Computed values

Task: estimate the r2SCAN on HSE06 geometries result for interstitial Ir in α-quartz SiO2 (P3221) (charge 0, spin 1/2, about C1 symmetry, nucleus: O with 2 Si at 1.61 to 1.63 Å, 2.91 Å from the atom with the most spin) (remark: in a test radical the isotropic part was over 25% off the all-electron value).
Answer: isotropic ¹⁷O hyperfine coupling a -7.85 MHz and axial ¹⁷O hyperfine coupling b (A∥ = a + 2b) -2.57 MHz

Task: estimate the r2SCAN on HSE06 geometries result for a Cl_O-N_O pair in m-ZrO2 (charge -1, spin 1/2, on the O site with 4 Zr at a mean 2.21 Å and the O site with 3 Zr at a mean 2.09 Å, about C1 symmetry, nucleus: O with 4 Zr at 2.15 to 2.28 Å, 3.75 Å from the atom with the most spin) (remark: in a test radical the isotropic part was over 25% off the all-electron value).
Answer: isotropic ¹⁷O hyperfine coupling a -2.53 MHz and axial ¹⁷O hyperfine coupling b (A∥ = a + 2b) -2.47 MHz

Task: estimate the DD-PBE0 on HSE06 geometries result for a N_O-Sr_La pair in hexagonal La2O3 (charge +3, spin 1/2, on the O site with 4 La at a mean 2.39 Å, about C1 symmetry, nucleus: O with 6 La at 2.60 to 2.80 Å, 3.23 Å from the atom with the most spin).
Answer: isotropic ¹⁷O hyperfine coupling a -1.55 MHz, axial ¹⁷O hyperfine coupling b (A∥ = a + 2b) -1.58 MHz and net spin on the atom (in its Voronoi cell) 0.010 electrons

Q: What does PBEsol on HSE06 geometries give for an Y_Hf-V_O pair in ordered Hf0.5Zr0.5O2 (Pc) (polar orthorhombic phase, Hf and Zr in alternate (001) planes, charge 0, spin 1/2, on the O site with 2 Hf and 1 Zr at a mean 2.11 Å, about C1 symmetry, nucleus: O with 1 Hf at 2.00 Å, 1 Zr at 2.12 Å and 1 Y at 2.24 Å, 3.17 Å from the atom with the most spin)?
A: The isotropic ¹⁷O hyperfine coupling a is -6.71 MHz, the axial ¹⁷O hyperfine coupling b (A∥ = a + 2b) is -1.73 MHz, the quadrupole coupling eQVzz/h of ¹⁷O is -1.09 MHz and the net spin on the atom (in its Voronoi cell) is 0.029 electrons.

Q: What does HSE06 give for a Li_Ga-Si_Ga pair in beta-Ga2O3 (charge +1, spin 1, on the Ga site with 4 O at a mean 1.84 Å and the Ga site with 4 O at a mean 1.84 Å, about C1 symmetry, nucleus: O with 1 Li at 1.97 Å and 2 Ga at 2.00 to 2.03 Å, with the most spin)?
A: The isotropic ¹⁷O hyperfine coupling a is -24.6 MHz, the axial ¹⁷O hyperfine coupling b (A∥ = a + 2b) is -67.4 MHz, the quadrupole coupling eQVzz/h of ¹⁷O is -14.8 MHz, the field-gradient asymmetry η is 0.21, the net spin on the atom (in its Voronoi cell) is 0.929 electrons and the net s spin on the atom (in its PAW sphere) is 0.013 electrons.

Q: What does DD-PBE0 on HSE06 geometries give for Ir on Al's site in alpha-Al2O3 (R-3c) (charge +3, spin 3/2, about C3 symmetry, nucleus: O with 4 Al at 1.84 to 2.03 Å, 3.49 Å from the atom with the most spin, mean of 3 alike)?
A: The isotropic ¹⁷O hyperfine coupling a is -1.38 MHz, the axial ¹⁷O hyperfine coupling b (A∥ = a + 2b) is -1.30 MHz, the quadrupole coupling eQVzz/h of ¹⁷O is 2.11 MHz and the net spin on the atom (in its Voronoi cell) is 0.017 electrons.

Task: estimate the HSE06 result for a B_Si-Y_Hf pair in zircon-type HfSiO4 (charge -1, spin 1/2, about Cs symmetry, nucleus: O with 1 B at 1.49 Å and 2 Hf at 2.21 to 2.45 Å, 2.04 Å from the atom with the most spin).
Answer: isotropic ¹⁷O hyperfine coupling a -63.2 MHz, axial ¹⁷O hyperfine coupling b (A∥ = a + 2b) -77.4 MHz, net spin on the atom (in its Voronoi cell) 0.477 electrons, net s spin on the atom (in its PAW sphere) 0.011 electrons and net p spin on the atom (in its PAW sphere) 0.404 electrons

Q: What does DD-PBE0 on HSE06 geometries give for interstitial H next to interstitial H in cubic Y2O3 (Ia-3) (charge +1, spin 1/2, about C1 symmetry, nucleus: O with 4 Y at 2.21 to 2.33 Å, 2.55 Å from the atom with the most spin) (remark: this charge is never the stable one)?
A: The isotropic ¹⁷O hyperfine coupling a is -11.8 MHz, the axial ¹⁷O hyperfine coupling b (A∥ = a + 2b) is -8.60 MHz, the quadrupole coupling eQVzz/h of ¹⁷O is -0.81 MHz and the net spin on the atom (in its Voronoi cell) is 0.048 electrons.

Q: What does r2SCAN on HSE06 geometries give for a C_O-Ti_Hf pair in baddeleyite-type HfO2 (charge +1, spin 1/2, on the O site with 3 Hf at a mean 2.08 Å, about C1 symmetry, nucleus: O with 3 Hf at 2.03 to 2.13 Å, 2.82 Å from the atom with the most spin) (remark: this charge is never the stable one; in a test radical the isotropic part was over 25% off the all-electron value)?
A: The isotropic ¹⁷O hyperfine coupling a is -19.4 MHz and the axial ¹⁷O hyperfine coupling b (A∥ = a + 2b) is -4.99 MHz.

Task: estimate the DD-PBE0 on HSE06 geometries result for an Ag_Zn-Si_Zn pair in wurtzite ZnO (charge +2, spin 1/2, about C1 symmetry, nucleus: O with 3 Zn at 1.95 to 2.00 Å and 1 Ag at 2.13 Å, 2.13 Å from the atom with the most spin).
Answer: isotropic ¹⁷O hyperfine coupling a -49.3 MHz, axial ¹⁷O hyperfine coupling b (A∥ = a + 2b) -40.2 MHz, quadrupole coupling eQVzz/h of ¹⁷O -4.29 MHz and net spin on the atom (in its Voronoi cell) 0.242 electrons

Task: estimate the HSE06 result for Cr on Mg's site in MgO (Fm-3m) (charge +2, spin 1, about C2h symmetry, nucleus: O with 6 Mg at 2.09 to 2.12 Å, 3.62 Å from the atom with the most spin, mean of 4 alike).
Answer: isotropic ¹⁷O hyperfine coupling a -0.23 MHz, axial ¹⁷O hyperfine coupling b (A∥ = a + 2b) -0.21 MHz, quadrupole coupling eQVzz/h of ¹⁷O -0.09 MHz and net spin on the atom (in its Voronoi cell) 0.000 electrons

Task: estimate the r2SCAN on HSE06 geometries result for F on O's site next to Si on Ge's site in α-quartz GeO2 (P3121) (charge 0, spin 1/2, about C1 symmetry, nucleus: O with 2 Ge at 1.74 to 1.77 Å, 1.77 Å from the atom with the most spin) (remark: this charge is never the stable one; in a test radical the isotropic part was over 25% off the all-electron value).
Answer: isotropic ¹⁷O hyperfine coupling a -88.0 MHz and axial ¹⁷O hyperfine coupling b (A∥ = a + 2b) -19.7 MHz

Task: estimate the PBEsol on HSE06 geometries result for Pd on Ti's site in rutile TiO2 (P42/mnm) (charge +2, spin 1, about Cs symmetry, nucleus: O with 3 Ti at 1.93 to 2.10 Å, 2.69 Å from the atom with the most spin) (remark: a lower, rearranged state exists).
Answer: isotropic ¹⁷O hyperfine coupling a -4.64 MHz, axial ¹⁷O hyperfine coupling b (A∥ = a + 2b) 3.51 MHz, quadrupole coupling eQVzz/h of ¹⁷O -1.49 MHz and net spin on the atom (in its Voronoi cell) 0.085 electrons

Q: What does DD-PBE0 on HSE06 geometries give for Au on Ti's site in tetragonal SrTiO3 (I4/mcm) (charge 0, spin 1/2, about C1 symmetry, nucleus: O with 1 Ti at 1.95 Å, 1 Au at 1.99 Å and 3 Sr at 2.63 to 2.81 Å, 1.99 Å from the atom with the most spin) (remark: this charge is never the stable one; some of the distortion may be the host's own)?
A: The isotropic ¹⁷O hyperfine coupling a is -13.7 MHz, the axial ¹⁷O hyperfine coupling b (A∥ = a + 2b) is -4.58 MHz, the quadrupole coupling eQVzz/h of ¹⁷O is -8.01 MHz and the net spin on the atom (in its Voronoi cell) is 0.024 electrons.